Simulation summary

RPA, on RPBE's structures predicts that a (112) slab of Sm2Ir2Cd in Immm has an E_ads^RPA(CO) of -1.43 eV. DFT-r2SCAN gives Ag2ZnGeTe4 in I-42m a shear modulus G of 16 GPa and a Young's modulus (Y) of 43 GPa. r2SCAN+rVV10 predicts that TbPdIn in P-62m has a volume of 21.4 A^3/atom. r2SCAN+U gives Ba2ScMoO6 in I4/mmm a theoretical density of 6.17 g/cm3 and an E_compound − E_competing phases of -6 meV atom⁻¹. r2SCAN, for its lowest face gives La3Ge5 in Fdd2 a surface energy γ of 0.79 J m⁻² and a WF of 3.34 eV. HSE06+D3 predicts that Al5As3S3 in Cm has a formation energy from the elements of -0.81 eV atom⁻¹. DFT-r2SCAN predicts that Ti4O in Pm-3m has a theoretical density of 4.83 g/cm3, a cohesive energy (E_coh) of 5.50 eV atom⁻¹ and a density of states at the Fermi energy of 0.691 per eV per atom. DFT-r2SCAN predicts that Ag16Be7PdGe8S32 in C2 has a bulk modulus B of 68 GPa. PBEsol+U+V predicts that Sr3LaCo2O8 in Amm2 (element: Co) has a mean U_LR of 8.31 eV, an average intersite interaction V with the ligands from linear-response theory of 1.38 eV and a d-orbital contribution to the valence band maximum from PBEsol+U+V of 3 %. band alignment in G0W0 (on r2SCAN's bands) predicts that a (10-14) slab of RbBiTe2 in R-3m has an IP (G0W0) of 5.48 eV and a one-shot GW electron affinity at the most stable facet of 3.71 eV. r2SCAN+rVV10 gives Ag3BiSe3 in R3c a formation energy from the elements of -0.19 eV atom⁻¹. DFT-r2SCAN predicts that Y6As5Se in C2/m has a volume of 24.6 A^3/atom.